Formula & Space group & System & Theory & Result \\
\hline
BaRaCaWO6 & F-43m, #216 & - & PBEsol+D3(BJ) & total (electronic + ionic) dielectric constant 31.2 \\
Pb3Sn3SeS5 & Cm & +1.5% biaxial strain in the (100) plane & r2SCANh & calculated band gap 1.07 eV \\
TaWMoRh & P4mm, #99 & - & DFT (r2SCAN) & average volume per atom 15.8 Å^3/atom \\
LaH2I & R-3m & - & r2SCAN+D3(BJ) & softest optical mode frequency at q = 0 (negative if unstable) 36.07 cm^-1 \\